According to r2SCAN+rVV10, a single Pd atom adsorbed on Al(100) has a shortest distance to an Al atom at the transition state of the lowest-barrier hop of 2.32 Å, a saddle-point height over the outermost atom of the clean surface, lowest-energy hopping path of 1.63 Å and an absolute Hirshfeld spin moment of the adatom at the saddle point of the easiest hop of 0.00 μ_B.
At the HISS level, H interstitial in amorphous In-Hf-O (In:Hf = 5:1) (155-atom supercell, sample 1, EF at the CBM, referenced to ½H2) (remark: a learned potential made the glass; the activation energy is too high, to judge by measurements on In-Ga-Zn oxides) shows an E_form,min + E_mig (long-range), charge +1 of 0.70 eV.
According to HSE06, interstitial F in a-InGaZnO4 cooled at a rate of 3 K ps⁻¹ (at a site where it rests at charge -1 as a fluoride ion, with F bonded to Zn at 2.04 Å, In at 2.23 Å, Zn at 2.30 Å, In at 2.43 Å, Fermi level at the conduction band minimum, against ½F2) (remark: a learned potential made the glass; not checked against measurements; one site in one model; includes a lasting rearrangement of the glass) has a defect formation energy E^f[X^q] for q = -1 of -3.13 eV.
At the PBEsol level, the step running along the [1-12] direction on the (110) facet of Rh in No. 225 (no reconstruction, monolayer-high, from the (13 11 -1) vicinal surface with 13.1 Å wide terraces) (remark: the same calculation in r2SCAN+rVV10 missed its lab check; not converged with the slab's thickness or the k-mesh) shows a formation energy per step-edge period of 288 meV and an E_step per unit length of 62.2 meV/Å.
According to RPBE//rev-vdW-DF2, the surface reaction CH3CH(CH3)OH_ads → CH3CH(CH2)OH_ads + H_ads on Mo(110) with 3.6 × 10¹⁴ cm⁻² of preadsorbed PF3 (slab area 1.12 × 10⁻¹⁴ cm² per cell) (remark: any barrier to entering the layer is left out) has a transition-state level on the energy profile, with the gas-phase reactant as zero of 0.74 eV.
At the ωB97M-V/SMD//B3LYP-D4 with no outer waters level, aqueous [Te(C4H2O6)(OH)4]²⁻ (octahedral, singlet, ligand bound by 2 alcohol O; ligand, in any protonation state: L-tartrate) shows a Te charge in Knizia's intrinsic atomic orbital scheme of 2.77 e, an intrinsic atomic orbital charge on the L-tartrate ligand of -2.74 e, an average IAO charge per hydroxide ligand of -0.51 e and an intrinsic atomic orbital (IAO) charge of the most positive hydrogen of 0.416 e.
At the r2SCAN+rVV10//rev-vdW-DF2 level, the surface reaction CH3F* → CH3* + F* over ZrSi2(021), Si-terminated, axes c < a < b (remark: the same calculation in rev-vdW-DF2 missed its lab check; a structure isn't fully relaxed) shows a reaction barrier measured from the adsorbed reactant of 0.82 eV and a transition-state level on the energy profile, with the gas-phase reactant as zero of 0.45 eV.
According to RPBE//rev-vdW-DF2, H2O2 on the methylcyclopentadienyl-modified Ir(111) slab (initial MeCp surface density 1.9 per nm²) (slab area 1.61 × 10⁻¹⁴ cm² per cell) (remark: the same calculation in rev-vdW-DF2 missed its lab check on clean surfaces; the clean surface's cell may differ in width) has an adsorption energy difference from the bare surface (positive if weaker) of 0.09 eV.
According to PBEsol on HSE06 geometries, a substitutional N impurity at the O site neighboring a substitutional S impurity at the O site in B4 ZnO (charge 0, spin 1/2, about Cs symmetry, nucleus: S with 4 Zn at 2.25 to 2.29 Å, part of the defect, 3.15 Å from the atom with the most spin) (remark: the isotropic part lacks core polarization) has an isotropic ³³S hyperfine constant of 15.4 MHz and an anisotropic ³³S hyperfine parameter b (A∥ = a + 2b) of 14.4 MHz.
At the HSE06-D3(BJ)//r2SCAN+rVV10 level, the etch step HBr(g) → Br (on 1 Zr) + H (on 1 O), with the surface's Zr-F and Zr-F formed, and O-Zr and Zr-F parted (HBr splitting its H-Br bond, starting over Zr and O) on fluorinated m-ZrO2 (-111) surface with 18.0 F per nm² (simulation box with 1.33 nm² in-plane area) (remark: the surface is metastable, as it has a lower form) shows a calculated E_gap (thin slab, incl. surface states, before reaction) of 5.85 eV, a vacuum-aligned HOMO level of the starting slab of -10.49 eV, a lowest unoccupied level of the slab relative to the vacuum level before reaction of -4.64 eV and a calculated electronic band gap of the product-adsorbed thin slab, with surface states included of 3.93 eV.
At the G0W0@ωB97X-D3(BJ)//ωB97X-D3(BJ) level, gaseous Mg(NH2)(OiPr) (name: amido(isopropoxo)magnesium) (remark: not checked against measurements) shows a vertical ionization energy from occupied level 8 (counted from the HOMO, degenerate levels as one) of 15.1 eV, a vertical ionization energy from occupied level 9 (counted from the HOMO, degenerate levels as one) of 15.4 eV, a vertical ionization energy from occupied level 10 (counted from the HOMO, degenerate levels as one) of 15.8 eV, a vertical ionization energy from occupied level 11 (counted from the HOMO, degenerate levels as one) of 18.9 eV, a vertical ionization energy from occupied level 12 (counted from the HOMO, degenerate levels as one) of 22.1 eV and a vertical ionization energy from occupied level 13 (counted from the HOMO, degenerate levels as one) of 23.9 eV.
At the LDA level, Al,H-codoped polar orthorhombic Hf0.5Zr0.5O2 (Pca2₁) with Al on 3.12% of cation sites and H on 1.56% of anion sites (no applied stress, one SQS realization with cell contents Zr16Hf15AlO63H) (remark: not checked against measurements) shows an a lattice parameter of 5.194 Å, a unit-cell edge b of 4.984 Å and a cell parameter c of 4.996 Å.
At the r2SCAN level, Ga diffusing interstitially in TaC in No. 225 (remark: not checked against measurements) shows an Em (3D) of 2.51 eV, a solution energy at the highest saddle point, relative to bulk Ga of 11.51 eV, an energy of the true interstitial relative to the lowest-energy configuration, in which it occupies a host site of 0.24 eV and an activation energy for migration as a true interstitial, with no stop on a host atom's site of 2.27 eV.
At the r2SCAN on HSE06 geometries level, a substitutional Si impurity at the Hf site neighboring a substitutional Ta impurity at the Hf site in monoclinic HfO2 (charge state 0, total spin 1/2, approximate point group C1) shows a sum of Hf atomic spin populations of 0.04 electrons, a sum of O atomic spin populations of 0.34 electrons, a sum of Si atomic spin populations of 0.60 electrons and a sum of Ta atomic spin populations of 0.02 electrons.
At the transition-state theory on PBEsol level, a single copper adatom at the B-type step edge, with its triangular microfacet, on palladium (111) (remark: the same calculation in r2SCAN+rVV10 missed its lab check on barriers; the program warned about an electronic state) shows a k_terrace per path for hopping (T = 25 °C) of 2.4e+10 s⁻¹ and a k_terrace per path for hopping (T = 100 °C) of 5.9e+10 s⁻¹.
According to ωB97M-V/SMD//B3LYP-D4, Si–N bond cleavage by aqueous OH⁻ in the silicon nitride cluster model Si(NH2)2(OH)-NHSiH3 (associative pathway, 4 additional explicit waters, etchant concentration 1 mol/L) (remark: this method missed its lab check) has a Gibbs free energy of the fourth intermediate (adduct) relative to the separated reactants at 25 °C of 28.1 kJ/mol, a free-energy difference at 25 °C (fifth intermediate, an adduct, minus separated reactants) of 28.3 kJ/mol, a ΔG‡ of the Si-N bond-breaking transition state TS6 with respect to the separated reactants at 25 °C of 28.4 kJ/mol and a ΔGPC relative to isolated reactants (T = 25 °C) of -27.4 kJ/mol.
According to RPBE on r2SCAN geometries, a substitutional Ga impurity at the N site in TiN in No. 225 (chemical-potential range limited by precipitation of the pure elements or by vacancies forming spontaneously, without other compounds as competing phases) (remark: not checked against measurements) has a Ga impurity formation energy in the Ti-rich limit, referenced to bulk Ga of 4.61 eV and a Ga impurity formation energy in the N-rich limit, referenced to bulk Ga of 6.37 eV.
At the HSE06 on r2SCAN geometries level, a Ga atom (bonded to 4 O at 1.83 to 1.86 Å) (the lower in coupling of 2 such) in amorphous In-Ga-Zn oxide (In:Ga:Zn = 2:3:1) (defect-free, quenched sample 5) (remark: such values missed their lab check; a learned potential made the glass) shows a ⁷¹Ga quadrupole coupling constant (C_Q) of -16.5 MHz.
According to HSE06, a substitutional Li impurity at the Mg site neighboring a substitutional N impurity at the O site in MgO in No. 225 (charge 0, spin 1, about C2v symmetry, nucleus: Mg with 5 O at 2.00 to 2.09 Å and 1 N at 2.25 Å, 2.25 Å from the atom with the most spin) (remark: the isotropic part lacks core polarization) has a ²⁵Mg Fermi contact term a_iso of 0.67 MHz and a ²⁵Mg axial hyperfine parameter b (A∥ = a + 2b) of -0.81 MHz.
According to r2SCAN, an O atom (bonded to 3 In and 1 Ga; 3.54 Å from the defect) at an O vacancy holding one H (charge -1; as H on metal; the missing O was bonded to 3 In and 1 Ga; nearest metals Ga at 1.5 Å, In at 2.4 Å, In at 2.4 Å, In at 2.5 Å and Ga at 3.6 Å) in a-InGaO (In:Ga = 1:1) (remark: not checked against measurements; a learned potential made the glass; it may ionize in a larger cell; metals trap two of the electrons, and in HSE06 such forms are almost never as stable as charge +1; without the cell's charged background, about 0.2 eV higher per unit of positive charge; with the core hole its sign may differ) has an O 1s binding energy shift in the initial-state approximation, relative to the O mean in the pristine film of 0.14 eV and an initial-state ΔBE(O 1s) vs. the same atom without the defect of -0.50 eV.
According to RPBE, a single Rh adatom at a type-A step edge (square microfacet) of Pt(111) (remark: the same calculation in r2SCAN+rVV10 missed its lab check on barriers; functionals disagree on its spin) has an upper-terrace surface diffusion activation energy, hop mechanism of 0.192 eV, a barrier to adatom hopping along the ascending step edge, on the lower terrace side of 0.778 eV, a step-descent barrier by hopping, from the upper step edge of 0.489 eV, an additional step-edge barrier for hopping down, taken as descent saddle energy minus terrace saddle energy of 0.074 eV, a descent saddle-point energy for the exchange mechanism, relative to the upper-edge adsorption site of 0.203 eV and an excess energy of the exchange-descent transition state over the terrace-diffusion transition state of -0.213 eV.
According to transition-state theory on PBEsol, a single Y atom adsorbed on Ru(10-10) (remark: the same calculation in r2SCAN+rVV10 missed its lab check on barriers; only a scale, as the barrier is under 3 kT) has a hopping rate per path in the easiest direction at 250 °C of 7.7e+10 s⁻¹ and a hopping rate per path in the easiest direction at 400 °C of 1.3e+11 s⁻¹.
According to harmonic transition-state theory on RPBE//rev-vdW-DF2, the reaction Al(Me-amd)Cl2* → AlCl2* + Me-amd* on Al/Cu-terminated θ-CuAl2(101) (Me-amd: N,N'-dimethylacetamidinate) has a log10 k_fwd (s⁻¹) at 200 °C of 8.8, a log10 k_fwd (s⁻¹) at 300 °C of 9.4, a log10 k_fwd (s⁻¹) at 400 °C of 9.9 and a log10 of the reactive sticking coefficient at 300 °C of -9.6.
According to HSE06 on r2SCAN geometries, a Ga atom (bonded to 4 O at 1.83 to 1.91 Å) in a-InGaO (In:Ga = 1:2) (defect-free, melt-quenched sample 7) (remark: such values missed their lab check; a learned potential made the glass) has a ⁷¹Ga quadrupole coupling constant (C_Q) of 17.0 MHz.